First-principles data

With PBEsol, we obtain for SrSnHgO₂Br₂ (#8) (at the lattice parameters of SrSnHgO₂Cl₂) a static dielectric constant of 15.1.
Calculations on CdZn3STe3 (Amm2) with PBEsol (remark: doubtful) yield a static dielectric constant of 11.4.
Calculations on NaGaSe₂ (sodium gallium selenide) (#122) with PBEsol yield a static dielectric constant of 9.5.
With PBEsol, we obtain for Be3Zn2S5 (R3m) a static dielectric constant of 8.1.
With r2SCAN+D3(BJ)-ATM, we obtain for NaLi₂BiBr₆ (sodium lithium bismuth bromide) (#148) a static dielectric constant of 10.8.
Calculations on NbSbP₂O₁₀ (#99) ((001) in-plane biaxial strain of +0.8%) with r2SCAN yield a static dielectric constant of 11.7.
With PBEsol, we obtain for LiCuSc₂Se₄ (lithium copper scandium selenide) (#121) a static dielectric constant of 9.7.
With LDA, we obtain for MgAl₂Se₄ (magnesium aluminum selenide) (#121) a static dielectric constant of 8.3.
Calculations on KIBr₂ (#194) with r2SCAN yield a static dielectric constant of 5.8.
Calculations on ScIn2N3 (P-3m1) (-2.25% biaxial strain in the (0001) plane, other dimensions held) with PBEsol yield a static dielectric constant of 32.5.
With PBEsol, we obtain for Mg₂PbSiP₄ (#82) (remark: doubtful) a static dielectric constant of 14.4.
With PBEsol, we obtain for MgHfF₆ (magnesium hafnium fluoride) (#12) a static dielectric constant of 5.4.